{"compound": "a shorted capacitor of wurtzite AlN (0001) between Co(0001) electrodes", "system": "8 cation planes thick, hcp Co strained to fit the film, abrupt single-domain model", "method": "PBEsol on r2SCAN+rVV10 geometries", "remark": "the same calculation in r2SCAN+rVV10 missed its lab check; an electrode reconstructed; includes any change in the interface's bonding", "change in the electron barrier on polarization switching (pointing away from the electrode minus toward it) [eV]": -0.09}
{"compound": "amorphous 1:2:1 indium-gallium-zinc oxide", "system": "Ga atom (bonded to 5 O; 3.77 Å from the defect) at an O vacancy (charge 0; the missing O was bonded to 1 In, 2 Ga and 1 Zn; nearest metals Ga at 1.6 Å, In at 1.7 Å, Ga at 2.5 Å, Zn at 2.6 Å and In at 3.8 Å)", "method": "LAK on r2SCAN geometries", "remark": "such values missed their lab check; a learned potential made the glass", "quadrupole coupling C_Q of ⁷¹Ga [MHz]": -13.9}